When thermal ALD of Ir on Ir(211) from Ir(CH2CHCH2)(CO)3, then O2, then H2 (doses: 10 Pa for 2 s then 100 Pa for 10 s then 100 Pa for 10 s, with 5 s purges) is calculated with a mean-field microkinetic model on r2SCAN+rVV10//rev-vdW-DF2 (worse than guessing on published processes) (remark: this model missed its lab check; every site acts as a step edge in the model; the precursor already loosens a ligand as it lands; the model has no sink for the precursor's carbon, so any that stays limits growth; self-limited growth, with solid C favoured; growth that counts as self-limited may still rise with the dose), the net growth per cycle (GPC) of Ir at 100 °C is 9.8 atoms/nm².